abstraction reaction TaI5 + SiCl3 → TaI4 + SiCl3I in the gas phase / ωB97X-D3(BJ) / length of the reacting Ta–I bond in the first reactant: 2.61 Å / Mayer bond index for the Ta-I bond that reacts in the first reactant: 1.26 / net charge on the Ta atom in reactant 1 by Hirshfeld partitioning: 0.34 e
HfO2/SiO2/(001) Si heterostructure, Si atom (bonded to 1 O at 1.67 Å, 1 C at 1.86 Å and 2 Si at 2.31 to 2.33 Å; bonded to the added C; 0.7 Å into the Si from the Si/SiO2 interface at the channel's upper face) at a Si dangling bond (backed by two Si and one O) with added CH3 (charge 0; 0.2 Å into the amorphous SiO2 from the Si/SiO2 interface at the channel's upper face) in a stack / PBEsol ΔSCF on HSE06 geometries (remark: atoms' shifts narrowly missed their lab check; one small model of the interface; the frozen core made Si's shifts 12% too large in test molecules) / ΔEB(Si 2p) relative to the same atom in the defect-free system: -0.05 eV / Si 2p core-level shift in the initial-state approximation, with respect to the same atom in the absence of the defect: -0.02 eV / final-state component of the Si 2p CLS vs. the same atom in the defect-free cell: -0.03 eV
β-Si3N4(0001) terminated with 6.0 NH2 and 6.0 NH groups per nm², reaction N-SiH3* + NH2 → N-SiH2* + NH3 (hydrogen abstraction by a radical; following N-H* + SiH3(NiPr2) → N-SiH3* + HNiPr2; the grafted Si is bonded to one NH of the surface), simulation cell of area 1.50 nm² / transition-state theory on HSE06-D3(BJ)//r²SCAN+rVV10 with a CCSD(T) cluster correction (remark: not checked against measurements) / base-10 logarithm of the forward reaction rate (s⁻¹ per vacant site) for the gaseous reactant at 1 Torr and 100 °C: 1.8 / base-10 logarithm of the forward reaction rate (s⁻¹ per vacant site) for the gaseous reactant at 1 Torr and 200 °C: 2.1 / base-10 logarithm of the forward reaction rate (s⁻¹ per vacant site) for the gaseous reactant at 1 Torr and 300 °C: 2.4 / base-10 logarithm of the forward reaction rate (s⁻¹ per vacant site) for the gaseous reactant at 1 Torr and 400 °C: 2.5
non-crystalline InGaZnO4, In atom (with a share of the trapped electrons; neighbours O at 2.18, 2.18, 2.27 and 2.27 Å; H at 2.28 Å; nearest metal Zn at 2.86 Å; 1.87 Å from the defect) at an O vacancy holding one H (charge -1; as H on metal; the missing O was bonded to 1 In, 1 Ga and 1 Zn; nearest metals In at 1.9 Å, Ga at 2.1 Å, Zn at 2.1 Å, Ga at 2.8 Å and Ga at 3.2 Å) / r²SCAN (remark: a learned potential made the glass; it may ionize in a larger cell; metals trap two of the electrons, and in HSE06 such forms are almost never as stable as charge +1) / number of s electrons gained within the atom's sphere on introducing the defect: 0.17
tetragonal strontium titanium oxide, Al_Ti, charge +1, spin 1, about C1 symmetry, nucleus: Sr with 12 O at 2.66 to 2.86 Å, 2.84 Å from the atom with the most spin / PBEsol on HSE06 geometries (remark: some of the distortion may be the host's own) / nuclear quadrupole coupling constant of ⁸⁷Sr: 11.2 MHz / Voronoi spin population of the atom: -0.003 electrons
an isolated pair of neutral F and Ar atoms, lowest electronic state found, relative to the separate atoms / scalar-relativistic CCSD(T) (remark: not checked against measurements) / interaction energy ΔE_int at 0.8 Å: 82.59 eV / interaction energy ΔE_int at 0.9 Å: 49.19 eV / interaction energy ΔE_int at 1 Å: 30.42 eV / interaction energy ΔE_int at 1.1 Å: 19.64 eV / interaction energy ΔE_int at 1.2 Å: 13.22 eV / interaction energy ΔE_int at 1.3 Å: 9.108 eV
aqueous species As(HO2)3(OH)3⁻, octahedral, singlet, ligand bound by 3 O, protonated at O ×3; ligand, in any protonation state: peroxide / B3LYP-D4/C-PCM with no outer waters / highest harmonic vibrational frequency: 3707 cm^-1
In2RhLi in Fm-3m, no. 225 / r²SCAN (remark: not checked against measurements) / areal ballistic conductance for transport normal to the (001) plane: 0.804 ×10¹⁵ S/m² / areal ballistic conductance for transport normal to the (110) plane: 0.770 ×10¹⁵ S/m² / areal ballistic conductance for transport normal to the (111) plane: 0.802 ×10¹⁵ S/m² / orientation-averaged ballistic conductance per unit area: 0.792 ×10¹⁵ S/m²
gas-phase dissociative electron attachment e⁻ + BH2(NEtMe) → BH(NEtMe) + H⁻ / CCSD(T)//ωB97X-D3(BJ) (remark: not checked against measurements) / thermodynamic threshold (T = 0 K): 3.80 eV
CH2NH adsorbed on the (10-12) facet of NbSi2 with Si as the terminating layer / rev-vdW-DF2 / d_min(C–Si), adsorbate C to surface Si: 2.00 Å / d_min(N–Si), adsorbate N to surface Si: 1.82 Å / d_min(N–Nb), adsorbate N to surface Nb: 2.35 Å / intra-adsorbate C–H bond length: 1.10 Å / intra-adsorbate C–N bond length: 1.50 Å / intra-adsorbate N–H bond length: 1.02 Å
Si(111) with an overlayer of SiO2, O atom (bonded to 1 H at 0.98 Å and 2 Si at 1.74 Å; bonded to the added H; 5.2 Å into the amorphous SiO2 from the interface) at interstitial H (charge +1; 5.1 Å into the amorphous SiO2 from the interface) in a stack / PBEsol ΔSCF on HSE06 geometries (remark: atoms' shifts narrowly missed their lab check; one small model of the interface; a final state kept from drawing electrons into an empty level) / O 1s BE shift (reference: mean peak position inside the amorphous SiO2, defect absent): 3.88 eV / initial-state part of ΔEB(O 1s) w.r.t. the mean EB of interior sites in amorphous SiO2 with the defect absent: 3.69 eV / screening contribution to the O 1s binding-energy shift with respect to the average inside the a-SiO2 without the defect: 0.19 eV
ditantalum boride (Ta2B) in I4/mcm, no. 140, r2SCAN-optimized geometry / PBEsol (remark: the lattice has imaginary phonons at 295 K in one or more functionals) / ρλ along the a axis at constant λ: 16.5 ×10⁻¹⁶ Ω m² / ρλ along the c axis at constant λ: 7.50 ×10⁻¹⁶ Ω m² / resistivity-mean free path product ρλ in the constant-λ approximation (from the orientationally averaged conductivity): 11.8 ×10⁻¹⁶ Ω m²